## Al₂WO₆ [#162]
hybrid DFT (HSE06) results
ΔEf: -2.63 eV per atom